First-principles data

Crystal	Symmetry	Case	Method	N↑ − N↓ in the atom's Voronoi cell [electrons]
3C-SiC	F-43m	Si on C's site, 3C polytype, charge +1, spin 1/2, about Cs symmetry, nucleus: Si with 3 C at 1.87 to 1.88 Å and 1 Si at 2.16 Å, 2.16 Å from the atom with the most spin	DD-PBE0 on HSE06 geometries	0.008
monoclinic HfO2	P2_1/c	Nb on the Hf site paired with interstitial F, charge -1, spin 1/2, about C1 symmetry, nucleus: F with 2 Hf at 2.14 to 2.25 Å, 4 O at 2.26 to 2.46 Å and 1 Nb at 2.50 Å, part of the defect, 2.5 Å from the atom with the most spin	r²SCAN on HSE06 geometries	0.011